DFT results

GGA-PBEsol predicts that a neutral Si vacancy (site 8 of 11) in SnSi11 (space group Pm) (24-atom cell) has an average outward movement of the atoms coordinating the defect site of -0.096 Å and a maximum host-atom displacement of 0.321 Å.